Simulation summary

Ta substituting for Si at the coincidence interface of Si-terminated CoSi2(111) with Ta-terminated WC-type TaN(0001), one solute atom per 0.86 nm², matched at 7:12 surface cells, rotated by 10.9°, TaN strained by -2.2% and -2.2% by r2SCAN meta-GGA (remark: not checked against measurements; an idealized interface, with no sites tried inside the TaN; the conductor would break within itself first) → ΔE_seg (substitutional site in bulk CoSi₂ → TaN fracture surface, < 0 if bound) 2.88 eV
(100) germanium with a 2×1 dimer reconstruction and every dimer atom singly H-terminated, etch step (*Ge)2(*GeH)Ge(OH) + H2O(g) → (*Ge)2Ge(OH)2 + *GeH2 (H2O breaking the Ge-Ge dimer bond), 1.28 nm² cell by r2SCAN+rVV10 → change in the slab's outward dipole per simulation cell on going from the unreacted surface to the saddle point 0.31 e Å, Hirshfeld charge on the reacting O atom at the transition state -0.18 e, Hirshfeld charge on the reacting H atom at the transition state 0.13 e, out-of-plane dipole change per cell with the reaction products still adsorbed (relative to the surface before reaction, positive outwards) 0.08 e Å
ZnF₂(110) surface, ligand transfer F* + BBr3 → Br* + BFBr2, which hands Br to a top Zn atom (originally bonded to 5 F), 1.65 nm² cell by r2SCAN+rVV10 (remark: not checked against measurements) → adsorption energy before reaction (negative if bound) -1.58 eV, E(adsorbed products) − E(separated reactants) -1.28 eV, reaction energy ΔE = E(separated products) − E(separated reactants), lowest-energy surface structure found -1.11 eV
ZnTe (F-43m), in shear on (111) along [11-2], other stresses relaxed by r2SCAN meta-GGA → normal strain εn across the shear plane at γ = 1.4% 0.0 %, normal strain εn across the shear plane at γ = 3.5% 0.0 %, normal strain εn across the shear plane at γ = 7% 0.0 %, normal strain εn across the shear plane at γ = 10.5% 0.1 %, normal strain εn across the shear plane at γ = 14% 0.0 %, normal strain εn across the shear plane at γ = 17.5% -0.1 %
gaseous AlMe2(iPr), name: isopropyldimethylaluminium by G0W0@ωB97X-D3(BJ)//ωB97X-D3(BJ) (remark: not checked against measurements) → electron binding energy of occupied level 8, numbered downward from the highest with degenerate levels taken together 14.0 eV, electron binding energy of occupied level 9, numbered downward from the highest with degenerate levels taken together 15.0 eV, electron binding energy of occupied level 10, numbered downward from the highest with degenerate levels taken together 15.3 eV, electron binding energy of occupied level 11, numbered downward from the highest with degenerate levels taken together 18.8 eV, electron binding energy of occupied level 12, numbered downward from the highest with degenerate levels taken together 21.8 eV, electron binding energy of occupied level 13, numbered downward from the highest with degenerate levels taken together 22.1 eV
iridium oxide IrO₂ (P4₂/mnm), Ge diffusion by exchange with a vacancy, on Ir's site, paired with a vacancy of Ir, rich limits set by the pure elements or spontaneous vacancies, ignoring other compounds by PBEsol on r2SCAN geometries (remark: the same calculation in r2SCAN missed its lab check; diffusion in real samples may be far faster) → activation energy for diffusion including vacancy formation in the iridium-rich limit 7.69 eV, activation energy for diffusion including vacancy formation in the oxygen-rich limit 5.03 eV
amorphous In-Ga-O with In:Ga = 1:2, 12 non-hydroxyl O atoms (those within 4 Å of the defect) at interstitial H (charge +1; as a hydroxyl; nearest metals Ga at 2.4 Å, In at 2.6 Å, Ga at 3.1 Å, Ga at 3.2 Å and In at 3.2 Å) by r2SCAN meta-GGA (remark: not checked against measurements; a learned potential made the glass; includes a lasting rearrangement of the glass; without the cell's charged background, about 0.2 eV higher per unit of positive charge) → mean O 1s ΔBE (initial state, same atoms, defective minus defect-free) 0.00 eV
a free-standing (001) film of 6 cation layers cut from antipolar orthorhombic (Pbca) HfO2, indexed on a 10.0 × 5.2 × 5.0 Å cell, bare, doped with 2 Gd for Hf and 1 O vacancy per 52 Å² cell, dopants in the second cation layer by one-shot HSE06 on r2SCAN+rVV10 orbitals and geometries (remark: not checked against measurements; includes a move of the O vacancy to the surface) → dissolution energy of bixbyite Gd₂O₃ with displaced host cations forming monoclinic HfO₂ -0.066 eV per Gd
NO adsorbed on Mo(110) precovered with 2.3 (EtCp) per nm², 1.75 nm² cell by optB88-vdW//rev-vdW-DF2 (remark: the same calculation in rev-vdW-DF2 missed its lab check on clean surfaces; the clean surface's cell may differ in width) → coverage-induced change in adsorption energy from the clean surface (positive if weaker) 0.06 eV
the aqueous cleavage of the In-O bond of InCl2(H2O)-OIn(OH)2(H2O) (a cluster model of In2O3) by F⁻, 3 further explicit waters, etchant at 1 mol/L, an alternative to the lowest path found, a path on which the metal first binds the new group by PBE0-D3(BJ)/SMD//B3LYP-D4 (remark: this method missed its lab check; the metal has fewer neighbors than in many solids, so may react far more easily than its film; the metal may hold too few waters; ωB97M-V's barriers on metals are below measured ones; forms with a further bridge, which can be much lower, were left out) → effective activation Gibbs energy at 25 °C (maximum rise above the lowest preceding minimum, reactants included) 51.9 kJ mol⁻¹
HfZrO4 (Pc), N on O's site next to Y on Zr's site, polar orthorhombic phase, Hf and Zr in alternate (001) planes, charge +1, spin 1/2, on the O site with 2 Hf and 1 Zr at a mean 2.11 Å, about C1 symmetry, nucleus: O with 1 N at 1.36 Å, 1 Hf at 2.10 Å and 1 Zr at 2.26 Å, 1.36 Å from the atom with the most spin by HSE06 hybrid DFT → integrated p spin density inside the atomic PAW sphere 0.178 electrons
amorphous In-Ga-O with In:Ga = 1:5, O atom (bonded to 2 Ga; to 1 In and 2 Ga without the defect; 3.98 Å from the defect) at an O vacancy (charge +2; the missing O was bonded to 1 In and 2 Ga; nearest metals Ga at 1.9 Å, In at 2.2 Å, Ga at 2.3 Å, Ga at 3.2 Å and Ga at 3.3 Å) by LAK on r2SCAN geometries (remark: such values missed their lab check; a learned potential made the glass) → NQCC C_Q for ¹⁷O -5.33 MHz